formula; space group; system; functional; shortest B–As bond length at peak stress among bonds present in the unstrained crystal [Å]; longest B-As distance at maximum stress among pairs that are neighbours in the undeformed lattice [Å]
boron monoarsenide; No. 216; in shear on (110) along [1-10], other stresses relaxed; r2SCAN; 2.09; 2.16